MgCa5P4 [No. 6] / r2SCAN+rVV10 / wavenumber of the lowest optical phonon at the Γ point: 59 cm⁻¹ / maximum zone-center phonon frequency with LO-TO splitting: 380 cm⁻¹
LiNaAs2Te4 [No. 166] / r2SCAN+rVV10 / wavenumber of the lowest optical phonon at the Γ point: 28 cm⁻¹ / maximum zone-center phonon frequency with LO-TO splitting: 293 cm⁻¹
Sc3AsO6 [P-3] / r2SCAN+D4 / wavenumber of the lowest optical phonon at the Γ point: 88 cm⁻¹ / maximum zone-center phonon frequency with LO-TO splitting: 791 cm⁻¹ / minimum principal static dielectric constant εs,min: 9.00
LaPb3O4Cl [No. 107] / r2SCAN+rVV10 / wavenumber of the lowest optical phonon at the Γ point: 33 cm⁻¹ / maximum zone-center phonon frequency with LO-TO splitting: 521 cm⁻¹ / minimum principal static dielectric constant εs,min: 8.93
DySI [No. 59] / r2SCAN+D4 / wavenumber of the lowest optical phonon at the Γ point: 38 cm⁻¹ / maximum zone-center phonon frequency with LO-TO splitting: 334 cm⁻¹ / minimum principal static dielectric constant εs,min: 5.20
KScS2O8 [No. 147] / r2SCAN+rVV10 / wavenumber of the lowest optical phonon at the Γ point: 94 cm⁻¹ / maximum zone-center phonon frequency with LO-TO splitting: 1303 cm⁻¹
vanadium dioxide fluoride (VO2F) [No. 9] / r2SCAN+rVV10 / wavenumber of the lowest optical phonon at the Γ point: 111 cm⁻¹ / maximum zone-center phonon frequency with LO-TO splitting: 1025 cm⁻¹
Ge2TeI2 [No. 160] / r2SCAN+rVV10 / wavenumber of the lowest optical phonon at the Γ point: 47 cm⁻¹ / maximum zone-center phonon frequency with LO-TO splitting: 186 cm⁻¹ / average frequency of the IR-active modes: 70 cm⁻¹
AlGaHgSe4 [No. 82] / r2SCAN+rVV10 / wavenumber of the lowest optical phonon at the Γ point: 52 cm⁻¹ / maximum zone-center phonon frequency with LO-TO splitting: 385 cm⁻¹
mercury monobromide (HgBr) [No. 139] / r2SCAN+rVV10 / wavenumber of the lowest optical phonon at the Γ point: 37 cm⁻¹ / maximum zone-center phonon frequency with LO-TO splitting: 209 cm⁻¹ / average frequency of the IR-active modes: 57 cm⁻¹
CsBe2Cl5 [P31m] / r2SCAN+rVV10 / wavenumber of the lowest optical phonon at the Γ point: 59 cm⁻¹ / maximum zone-center phonon frequency with LO-TO splitting: 749 cm⁻¹
Na2BH4 [P21/m] / r2SCAN / wavenumber of the lowest optical phonon at the Γ point: 65 cm⁻¹ / maximum zone-center phonon frequency without the nonanalytic correction: 2451 cm⁻¹
dipotassium disulfide (K2S2) [No. 189] / r2SCAN+rVV10 / wavenumber of the lowest optical phonon at the Γ point: 83 cm⁻¹ / maximum zone-center phonon frequency with LO-TO splitting: 483 cm⁻¹
AgK2P [No. 63] / r2SCAN+rVV10 / wavenumber of the lowest optical phonon at the Γ point: 72 cm⁻¹ / maximum zone-center phonon frequency with LO-TO splitting: 328 cm⁻¹
Pd2KSe3 [No. 166] / r2SCAN+rVV10 / wavenumber of the lowest optical phonon at the Γ point: 54 cm⁻¹ / maximum zone-center phonon frequency with LO-TO splitting: 250 cm⁻¹
potassium hexafluoroarsenate(V) (KAsF6) [No. 148] / r2SCAN+rVV10 / wavenumber of the lowest optical phonon at the Γ point: 82 cm⁻¹ / maximum zone-center phonon frequency with LO-TO splitting: 738 cm⁻¹